[PBE0-D3(BJ)] gas-phase reaction BCl2(OtBu) → BCl2(OH) + Me2C=CH2 (remark: not checked against measurements): reaction enthalpy at 298 K = 63.9 kJ/mol, reaction entropy at 298 K and 1 bar = 182 J/(mol K)
[CCSD(T)//PBE0-D3(BJ)] the gas-phase reaction Al(C2H5)2(dmap) → AlH(C2H5)(dmap) + C2H4, dmap: 1-dimethylamino-2-propoxide (remark: the same calculation in ωB97M-V missed its lab check): reaction enthalpy at 298 K = 113.9 kJ/mol
[CCSD(T)//PBE0-D3(BJ)] gas-phase reaction Rh(Me-amd)(CO)2 + NH3 → Rh(NH2)(CO)2 + HMe-amd, Me-amd: N,N'-dimethylacetamidinato (remark: not checked against measurements): reaction enthalpy at 298 K = 138.9 kJ/mol
[PBE0-D3(BJ)] gas-phase reaction Ni(Me-amd)2 → Ni(CH3NC(CH3)NCH2) + HMe-amd, HMe-amd: N,N'-dimethylacetamidine, Me-amd: N,N'-dimethylacetamidinate (remark: not checked against measurements; a ground state's spin is unsure): reaction enthalpy at 298 K = 267.4 kJ/mol, reaction entropy at 298 K and 1 bar = 179 J/(mol K)
[PW6B95-D3(BJ)//ωB97X-D3(BJ)] gas-phase reaction MoO2Br2 + cyclo[OSiH2OSiH2OSiH2OSiH2] → MoO2(OSiH2OSiH2OSiH2OSiH2Br)Br, second reactant: a molecular model of a siloxane ring of four Si; surface modeled: silica (remark: not checked against measurements): reaction enthalpy at 298 K = -1.6 kJ/mol
[ωB97M(2)//PBE0-D3(BJ)] gas-phase reaction AlH2(vinyl) → AlH3 + C2H2 (remark: not checked against measurements): reaction enthalpy at 298 K = 180.0 kJ/mol
[rev-vdW-DF2//PBE0-D3(BJ)] gas-phase reaction MoH2Cp2 → MoH2Cp + Cp (remark: not checked against measurements; a ground state's spin is unsure): reaction enthalpy at 298 K = 517.2 kJ/mol
[ωB97M-V//PBE0-D3(BJ)] gas-phase reaction AlCl3 + HF → AlFCl2 + HCl: reaction enthalpy at 298 K = -23.2 kJ/mol, Gibbs energy of reaction at 298 K and 1 bar = -26 kJ/mol, Gibbs energy of reaction at 500 K and 1 bar = -29 kJ/mol, Gibbs energy of reaction at 700 K and 1 bar = -31 kJ/mol
[r2SCAN-D4//ωB97X-D3(BJ)] gas-phase ligand-exchange reaction WOCl₄ + BH₃ → WH(O)Cl₃ + BH₂Cl (remark: not checked against measurements): reaction enthalpy at 298 K = -15.9 kJ/mol
[ωB97M-V//ωB97X-D3(BJ)] gas-phase reaction NH3 + cyclo[OSiH2OSiH2] → NH2SiH2OSiH2OH, second reactant: a molecular model of a siloxane ring of two Si; surface modeled: silica (remark: not checked against measurements): reaction enthalpy at 298 K = -83.0 kJ/mol, Gibbs energy of reaction at 100 °C and 1 bar = -42.3 kJ/mol, Gibbs energy of reaction at 200 °C and 1 bar = -30.8 kJ/mol, Gibbs energy of reaction at 300 °C and 1 bar = -19.5 kJ/mol, Gibbs energy of reaction at 400 °C and 1 bar = -8.3 kJ/mol
[r2SCAN-D4//PBE0-D3(BJ)] gas-phase reaction ZrCl3(StBu) → ZrCl3(SH) + Me2C=CH2 (remark: not checked against measurements): reaction enthalpy at 298 K = 79.7 kJ/mol
[r2SCAN-D4//ωB97X-D3(BJ)] the gas-phase reaction Si(CH3)3(OCH3) + Si(OH)(CH3)(OSiH3)2 → Si(CH3)(OSiH3)2(OSi(CH3)3) + CH3OH, second reactant: a molecular model of a silanol beside a methyl; surface modeled: a low-k organosilicate (remark: not checked against measurements): reaction enthalpy at 298 K = -24.8 kJ/mol
[ωB97M-V//PBE0-D3(BJ)] the gas-phase reaction BiH2(NMe2) → BiH3 + MeN=CH2 (remark: not checked against measurements): reaction enthalpy at 298 K = 62.8 kJ/mol, Gibbs energy of reaction at 298 K and 1 bar = 19 kJ/mol, Gibbs energy of reaction at 500 K and 1 bar = -11 kJ/mol, Gibbs energy of reaction at 700 K and 1 bar = -40 kJ/mol
[RPBE//PBE0-D3(BJ)] gas-phase reaction CH2CHNCH2 → CH2NH + C2H2 (remark: not checked against measurements): reaction enthalpy at 298 K = 150.8 kJ/mol
[RPBE//PBE0-D3(BJ)] gas-phase reaction SiH3I → SiHI + H2 (remark: not checked against measurements): reaction enthalpy at 298 K = 162.6 kJ/mol
[ωB97M(2)//PBE0-D3(BJ)] gas-phase reaction InMe2Cl + NH3 → InMeCl(NH2) + CH4 (remark: not checked against measurements): reaction enthalpy at 298 K = -32.7 kJ/mol
[ωB97M(2)//PBE0-D3(BJ)] gas-phase reaction PtCp2 + H2O → PtCp(OH) + CpH (remark: not checked against measurements): reaction enthalpy at 298 K = 123.2 kJ/mol
[PBE0-D3(BJ)] gas-phase reaction CH3CH(CH3)NCCHNC(CH3)CH3 → CH3C(CH3)NCH + CH3CH(CH3)NC (remark: not checked against measurements): reaction enthalpy at 298 K = 203.3 kJ/mol, reaction entropy at 298 K and 1 bar = 182 J/(mol K)
[CCSD(T)//ωB97X-D3(BJ)] gas-phase abstraction reaction of SiBr₄ with CH₃ to give SiBr₃ and CH₃Br: reaction enthalpy at 298 K = 80.6 kJ/mol
[r2SCAN-D4//PBE0-D3(BJ)] gas-phase reaction SiH2Me2 + NH3 → SiHMe2(NH2) + H2: reaction enthalpy at 298 K = -45.2 kJ/mol
[optB88-vdW//PBE0-D3(BJ)] gas-phase reaction Al(N(CH3)2)F2 → AlHF2 + CH3NCH2 (remark: not checked against measurements): reaction enthalpy at 298 K = 162.6 kJ/mol
[PBE0-D3(BJ)] gas-phase reaction ZnH(SiH3) → Zn + SiH4 (remark: not checked against measurements): reaction enthalpy at 298 K = 6.5 kJ/mol, reaction entropy at 298 K and 1 bar = 90 J/(mol K)
[r2SCAN+rVV10//PBE0-D3(BJ)] the gas-phase reaction Ti(N(CH3)2)4 → Ti(N(CH3)2)3 + N(CH3)2 (remark: not checked against measurements): reaction enthalpy at 298 K = 324.5 kJ/mol
[rev-vdW-DF2//PBE0-D3(BJ)] gas-phase reaction HCHO → HCO + H (remark: not checked against measurements): reaction enthalpy at 298 K = 362.6 kJ/mol
[ωB97M-V//ωB97X-D3(BJ)] the gas-phase ligand exchange Ir(acac)(CO)2 + SiH(CH3)3 → IrH(CO)2 + Si(CH3)3(OC(CH3)(CHC(CH3)(O))), acac: acetylacetonate (remark: not checked against measurements): reaction enthalpy at 298 K = 130.0 kJ/mol, Gibbs energy of reaction at 100 °C and 1 bar = 112.5 kJ/mol, Gibbs energy of reaction at 200 °C and 1 bar = 108.2 kJ/mol, Gibbs energy of reaction at 300 °C and 1 bar = 103.9 kJ/mol, Gibbs energy of reaction at 400 °C and 1 bar = 99.6 kJ/mol
[r2SCAN-D4//ωB97X-D3(BJ)] the gas-phase reaction HN(CH3)2 + Si(CH3)(OSiH3)3 → CH4 + Si(OSiH3)3(N(CH3)2), second reactant: a molecular model of a methyl; surface modeled: a low-k organosilicate (remark: not checked against measurements): reaction enthalpy at 298 K = -67.5 kJ/mol
[ωB97M(2)//PBE0-D3(BJ)] the gas-phase reaction Nb(NtBu)(NEt2)3 → Nb(NtBu)H(NEt2)2 + EtN=CHMe (remark: not checked against measurements): reaction enthalpy at 298 K = 161.5 kJ/mol
[PBE0-D3(BJ)] gas-phase reaction ZrCl3(NMe2) → ZrHCl3 + MeN=CH2 (remark: not checked against measurements): reaction enthalpy at 298 K = 245.1 kJ/mol, reaction entropy at 298 K and 1 bar = 161 J/(mol K)
[ωB97M(2)//PBE0-D3(BJ)] gas-phase reaction Ru(CH2CHCH2)2(cod) → Ru(CH2CHCH2)2 + cod, cod: 1,5-cyclooctadiene (remark: not checked against measurements; far from the other functionals; a ground state's spin is unsure): reaction enthalpy at 298 K = 277.6 kJ/mol
[optB88-vdW//PBE0-D3(BJ)] gas-phase reaction Rh(C2H4)2Cp → Rh(C2H4)Cp + C2H4 (remark: not checked against measurements): reaction enthalpy at 298 K = 169.0 kJ/mol
[r2SCAN-D4//PBE0-D3(BJ)] gas-phase reaction Sn(OtBu)4 + H2O → Sn(OH)(OtBu)3 + tBuOH (remark: not checked against measurements): reaction enthalpy at 298 K = 8.6 kJ/mol
[r2SCAN-D4//ωB97X-D3(BJ)] gas-phase ligand-exchange reaction CuCl + AlH(CH₃)₂ → CuH + Al(CH₃)₂Cl (remark: not checked against measurements): reaction enthalpy at 298 K = -64.9 kJ/mol